We ran DFT (r2SCAN) on LaSbS (No. 44) and found that its formation enthalpy is -1.81 eV/atom. When Cr(SH)S (R3m) is calculated with r2SCAN+rVV10, the mean atomic volume is 16.1 Å³ per atom. When the nickel silicide NiSi₈ (No. 160) is calculated with DFT (r2SCAN), the net magnetization is 0.00 μB/atom. We ran DFT (r2SCAN) on the iridium phosphide Ir₂P (No. 225) and found that its net magnetization is 0.00 μB/atom. When ICl3 (P-1) is calculated with r2SCAN+rVV10, the computed Kane energy parameter of the lowest vertical band-to-band transition is 0.00 eV. When the calcium zirconium molybdenum hydride CaZrMoH₆ (No. 216) (without spin polarization) is calculated with DFT (r2SCAN), the mean atomic volume is 9.4 Å³ per atom. When MoAl3B8 (Fmmm) is calculated with a learned potential, quasi-harmonic to first order, on a structure that the potential relaxed and DFT didn't, the linear thermal expansion coefficient αc at 300 K calculated with a machine learning interatomic potential is 13.8 ppm/°C. When the barium aluminum silicide Ba₃Al₂Si₂ (No. 71) is calculated with phonons alone in PBEsol, at 300 K, the electron MFP at 300 K is 3.8 nm. When Ca₃GeN₃ (No. 148) is calculated with a calculation of effective masses (r2SCAN on HSE06's structure, without spin-orbit coupling), the average hole effective mass (r2SCAN) is 1.46 m_0, the electron effective mass for density of states calculations is 0.94 m_0, the lightest principal electron mass is 0.73 m_0, the effective electron mass mn* in the direction of largest mass is 1.47 m_0, the splitting between the lowest and next conduction bands at the conduction band minimum is 2.26 eV and the hole density-of-states effective mass is 3.12 m_0. We ran r2SCAN, at 0 K, by one route on the potassium aluminum titanium oxide KAlTiO₄ (No. 82) and found that its spontaneous polarization is 0.0 μC/cm². We ran hybrid DFT (HSE06) on Cs₂ZnBrF₃ (No. 99) and found that its computed smallest direct gap is 3.99 eV. When NaSeH (R3m) is calculated with r2SCAN+rVV10, the density is 3.04 g/cm^3, the formation energy with respect to competing phases is -44 meV/atom and the atomisation energy per atom is 2.77 eV/atom.